Computed values

According to v2-sregTM, MgZrPd2 (space group P4/mmm) has a DOS within ~0.2 eV of EF of 0.747 states/eV per atom and a mean carrier speed at the Fermi energy of 4.031 10⁵ m/s. At the SOGGA level, CaCu5 (space group F-43m) shows a DOS within ~0.2 eV of EF of 0.521 states/eV per atom. At the r²SCAN level, NiIrSi4 (space group P4/mmm, #123) shows a DOS within ~0.2 eV of EF of 0.174 states/eV per atom. According to optB86b-vdW, Ta2TiCN2 (space group P3m1, #156) has a DOS within ~0.2 eV of EF of 0.533 states/eV per atom, a spin polarization around the Fermi energy of 11.60 % and a maximum spin magnetic moment on a single atom of 0.414 μ_B. According to r²SCAN, GaAgSc (space group P-6m2, #187) ([1-100] axis strained uniaxially by +0.75%) has a DOS within ~0.2 eV of EF of 0.687 states/eV per atom, a mean carrier speed at the Fermi energy of 4.372 10⁵ m/s, a strain energy Es of 0.500 meV per atom and a uniaxial stress (tension positive) of 1.143 GPa. At the GGA-PBEsol level, BeSiB (space group F-43m, #216) shows a DOS within ~0.2 eV of EF of 0.361 states/eV per atom, a mean carrier speed at the Fermi energy of 9.687 10⁵ m/s, an orientationally averaged unscreened plasma frequency of 10.05 eV and a direction-averaged resistivity scaling figure of merit (ρ0λ) of 5.188 10⁻¹⁶ Ω m². According to SCAN, CoRuMgSi (space group F-43m, #216) has a DOS within ~0.2 eV of EF of 0.335 states/eV per atom and a mean carrier speed at the Fermi energy of 6.780 10⁵ m/s. At the HSE level, Ni4TeS3 (space group Pm) (+1.5% uniaxial strain along [100], other dimensions held) shows a DOS within ~0.2 eV of EF of 0.506 states/eV per atom. At the r²SCAN level, Ru3W (space group P4/mmm, #123) shows a DOS within ~0.2 eV of EF of 0.922 states/eV per atom, an orientationally averaged unscreened plasma frequency of 7.224 eV, an ab-plane unscreened plasma frequency of 7.835 eV, a ħω_p,c of 5.812 eV, a direction-averaged resistivity scaling figure of merit (ρ0λ) of 5.885 10⁻¹⁶ Ω m² and an in-plane ρλ product of 4.854 10⁻¹⁶ Ω m². At the LDA level, HgSiTe (space group Pmmn, #59) (at the lattice parameters of HgSiSe) shows a DOS within ~0.2 eV of EF of 0.396 states/eV per atom. At the LDA level, Pb2Sn2CGe3 (space group Pmm2, #25) shows a DOS within ~0.2 eV of EF of 0.142 states/eV per atom, a shear modulus (VRH average) of 32.99 GPa, a Hill Young's modulus EH of 83.97 GPa, a Poisson's ratio (Hill) of 0.273, a longitudinal sound velocity vl (polycrystalline) of 3.784 km s⁻¹ and a vt (polycrystal) of 2.116 km s⁻¹. According to HSE, TiAgCu (space group I4mm) has a DOS within ~0.2 eV of EF of 0.290 states/eV per atom, a spin polarization around the Fermi energy of 29.66 % and a maximum spin magnetic moment on a single atom of 0.582 μ_B. According to LDA, SnZrSe3Te (space group P3m1, #156) (at the lattice parameters of ZrPtSe3Te) has a DOS within ~0.2 eV of EF of 0.264 states/eV per atom. At the LDA level, GaLi3 (space group Fm-3m, #225) shows a DOS within ~0.2 eV of EF of 0.380 states/eV per atom and a mean carrier speed at the Fermi energy of 8.268 10⁵ m/s. According to r²SCAN, ReNaCl6 (space group R-3, #148) (remark: doubtful: the average over energy may be far from the value at the Fermi level itself, and can even change the other way) has a DOS within ~0.2 eV of EF of 0.527 states/eV per atom. According to MS1, TaMo2CrO6 (space group R3) (remark: doubtful: the run may have ended in a false, metastable or unconverged electronic or spin state) has a DOS within ~0.2 eV of EF of 0.443 states/eV per atom, a spin polarization around the Fermi energy of -2.60 % and a maximum spin magnetic moment on a single atom of 0.150 μ_B. According to r2SCAN+rVV10, NiRu2 (space group P-62m, #189) has a DOS within ~0.2 eV of EF of 1.111 states/eV per atom. At the GGA-PBEsol level, RhCoBaGe2 (space group I-4m2, #119) shows a DOS within ~0.2 eV of EF of 0.338 states/eV per atom, a shear modulus (VRH average) of 43.39 GPa, a Hill Young's modulus EH of 108.6 GPa, a second-order elastic constant C11 of 149.2 GPa, a second-order elastic constant C12 of 64.67 GPa and a second-order elastic constant C13 of 53.69 GPa. At the r2SCAN+rVV10 level, GaPtV (space group P6_3/mmc, #194) (remark: not the ground state; doubtful) shows a DOS within ~0.2 eV of EF of 0.992 states/eV per atom. At the rev-vdW-DF2 level, WTaGeSi3 (space group P4mm, #99) shows a DOS within ~0.2 eV of EF of 0.225 states/eV per atom. According to LDA, Ti6BP2 (space group P-62m, #189) has a DOS within ~0.2 eV of EF of 0.358 states/eV per atom. According to GGA-PBEsol, Ta2Ga (space group I4/mmm) has a DOS within ~0.2 eV of EF of 0.783 states/eV per atom, a mean carrier speed at the Fermi energy of 3.231 10⁵ m/s, an orientationally averaged unscreened plasma frequency of 3.898 eV, an ab-plane unscreened plasma frequency of 3.583 eV, a ħω_p,c of 4.461 eV and a direction-averaged resistivity scaling figure of merit (ρ0λ) of 12.19 10⁻¹⁶ Ω m². According to vdW-DF-cx, Ga2Au2Ba (space group I4/mmm, #139) has a DOS within ~0.2 eV of EF of 0.572 states/eV per atom. According to WC, AuLaSi (space group I-4m2, #119) has a DOS within ~0.2 eV of EF of 0.687 states/eV per atom.